Calculated properties

gaseous ZnH(OH), name: hydrido(hydroxo)zinc; binary-encounter-Bethe (BEB) theory on Hartree-Fock orbitals with an ωB97M-V threshold (remark: not checked against measurements); total electron-impact ionization cross section at 12 eV 0.0694 Å²
gaseous CHCl3, name: trichloromethane; binary-encounter-Bethe (BEB) theory on G0W0 levels//ωB97X-D3(BJ) (remark: not checked against measurements); total electron-impact ionization cross section at 12 eV 0.0412 Å²; total electron-impact ionization cross section at 15 eV 1.53 Å²; total electron-impact ionization cross section at 20 eV 4.36 Å²; total electron-impact ionization cross section at 30 eV 8.39 Å²; total electron-impact ionization cross section at 50 eV 11.7 Å²; total electron-impact ionization cross section at 70 eV 12.3 Å²